Formula & Space group & Theory & V$_{zz}$(Ge) [×10²¹ V/m²] & Ge-site field-gradient asymmetry parameter & Ge quadrupolar coupling magnitude [MHz] & Highest ν$_{NQR}$(Ge) [MHz] \\
\hline
Ba$_3$Zn$_3$Ge$_2$ & No. 63 & DFT (r2SCAN) & 7.00 & 0.47 & 33.2 & 5.43 \\